First-principles data

compound & system & functional & remark & result \\
\hline
hafnon (HfO$_4$Si) & (H$_{i}$–La$_{Hf}$) defect complex, charge +2, spin 1, about C1 symmetry, nucleus: O with 1 Si at 1.66 Å and 2 Hf at 2.19 to 2.29 Å, 2.25 Å from the atom with the most spin & DD-PBE0 on HSE06 geometries & the defect's images may have set the spin's place & ¹⁷O isotropic hyperfine coupling constant -27.5 MHz; electron–nuclear dipolar coupling constant T for ¹⁷O (A∥ = A$_{iso}$ + 2T) -28.7 MHz; ¹⁷O quadrupolar coupling constant C$_Q$ 4.21 MHz; net spin within the atom's Voronoi cell 0.342 electrons \\
Sn-substituted anatase TiO$_2$ (I41/amd) ([Sn] = 4.6×10²⁰ cm⁻³, 1.56% of Ti sites) & periodic charge-neutral doping, pristine r2SCAN lattice constants, SOC not included & TASK on r2SCAN geometries & not checked against measurements & conduction band velocity normalized to the undoped band's at the level one electron per dopant would reach (corrected for the dopant array's band folding) 0.99; fraction of spectral weight remaining in the unfolded conduction band at the one-electron-per-dopant filling level 97 %; Sn character of the conduction band at the Fermi level corresponding to one electron per dopant 0.0 %; host CB weight on the substitution site before doping (at E$_F$ for one electron per dopant) 1.5 % \\